Computed values

Formula & Symmetry & Case & Method & Result & lab value \\
\hline
(111)-oriented monoclinic Cs2Ge2Te5 surface & C2/c, No. 15 & - & r²SCAN+rVV10 & surface energy 0.21 J/m² & - \\
HgCd4O5 & I4/m & - & r²SCAN & shear modulus 43 GPa; Young's modulus 118 GPa & - \\
herzenbergite (tin(II) sulfide) & - & - & r²SCAN+D4 & formation energy -0.49 eV per atom & formation enthalpy -100 kJ/mol (298 K) \\
tetragonal AgGa5S8 & P-42m, No. 111 & - & r²SCAN & volume 21.8 Å³ per atom & - \\
HfZrOs2 & Fm-3m & (100) surface & r²SCAN & work function 3.40 eV & - \\
rhombohedral Hf3Ta7C6 & R-3m, No. 166 & - & r²SCAN & volume 13.6 Å³ per atom & - \\
(010)-oriented orthorhombic CsYAgTe3 surface & Cmcm, No. 63 & - & r²SCAN+rVV10 & surface energy 0.31 J/m² & - \\
(20-1)-oriented monoclinic PdV2Se6 surface & C2/m, No. 12 & - & r²SCAN+rVV10 & work function 5.30 eV & - \\
monoclinic (NF3)2·HF & C2, No. 5 & - & r²SCAN+rVV10 & density 2.14 g/cm³; energy above competing phases 42 meV/atom; cohesive energy 2.57 eV/atom & - \\
monoclinic Cs2MgSnTe4 & C2/c, No. 15 & - & r²SCAN+rVV10 & formation energy -0.93 eV per atom & - \\
4H-indium(III) antimonide & - & - & r²SCAN+rVV10 & formation energy -0.20 eV per atom & InSb (F-43m): formation enthalpy -7.44 kcal/mol (298 K) \\
MgAl8NO13F3 & P-1 & - & HSE06 & calculated band gap 0.00 eV & - \\
triclinic Tl4CdNb2O8 & P-1, No. 2 & - & r²SCAN with independent particles and HSE06's gap, at 589 nm & birefringence at 589 nm, if that lies below the direct gap 0.027; refractive index at 589 nm, if that lies below the direct gap 2.18 & - \\
tetragonal Ag5TlSe & P4/nmm, No. 129 & - & rev-vdW-DF2 & formation energy -0.08 eV per atom & - \\
monoclinic Na2ZnPbSn4 & Cc, No. 9 & - & r²SCAN & cohesive energy 2.58 eV/atom & - \\
SmBiAl2Mo2O12 & P21 & temperature: 300 & HSE06 & lattice thermal conductivity along c at 300 K by the Boltzmann equation in HSE06 1.76 W/(m K) & - \\
NaLi4F5 & R-3m & - & r²SCAN, harmonic & top of the phonon spectrum by r2SCAN 629 cm⁻¹; ratio of the lowest phonon gap's upper edge to its lower (1 if there is no gap) by r2SCAN 1; harmonic heat capacity per volume at 298 K by r2SCAN 3.92 MJ/(m³·K) & - \\
rhombohedral ZnBPO & R3m, No. 160 & temperature: 300, grain: 2 & r²SCAN & lattice thermal conductivity in its best direction at 300 K by the Boltzmann equation in r2SCAN 29.76 W/(m K); mean lattice thermal conductivity with one isotope of each element at 300 K by the Boltzmann equation in r2SCAN 30.32 W/(m K); share of the heat-carrying phonons' scattering that is by four-phonon collisions at 300 K by the Boltzmann equation in r2SCAN 5.8 %; free path beyond which half of the heat is carried at 300 K by the Boltzmann equation in r2SCAN 159.5 nm; lattice thermal conductivity along a at 300 K by the Boltzmann equation in r2SCAN 29.76 W/(m K); lattice thermal conductivity along b at 300 K by the Boltzmann equation in r2SCAN 29.76 W/(m K) & - \\
orthorhombic Mg6Ge2C3 & Immm, No. 71 & - & HSE06 & calculated band gap 0.86 eV & - \\
CuAg2Zn3 & P4/mmm & - & r²SCAN & volume 14.5 Å³ per atom & - \\
tetragonal Cu2HgO4 & I41/a, No. 88 & - & r²SCAN+U & energy above competing phases 63 meV/atom & - \\
rhombohedral ordered Cs0.5K3.5Br & R-3m, No. 166 & - & r²SCAN & net magnetic moment 0.00 μB per atom & - \\
orthorhombic titania & Pbcn, No. 60 & - & r²SCAN with independent particles and HSE06's gap & Abbe number 17.4; spread of the onset of absorption between polarisations 0.14 eV; electronic permittivity by independent particles 5.91; limiting solar efficiency of a film 500 nm thick 0.0 %; absorption coefficient at 589 nm 0.00 per μm & TiO2 (rutile, P42/mnm): electronic permittivity 7.37 (weighted mean over directions) \\
tetragonal ordered Ba2.5Sr0.5TeO6 & I41/a, No. 88 & temperature: 300 & r²SCAN+rVV10 & lattice thermal conductivity along c at 300 K by the Boltzmann equation in r2SCAN 0.62 W/(m K) & - \\